DFT results

Compound, Symmetry, System, Method, Remark, Distance from Ta to Ge (the 4 nearest Ge) [Å], Stretching force constant between Ta and Ge (the 4 nearest Ge) [eV/Å²]
diamond-cubic Ge, Fd-3m, "Ta on Ge's site, charge -1, 2 unpaired electrons", HSE06, "from a small supercell, whose images affect the defect strongly", 2.52, 10.1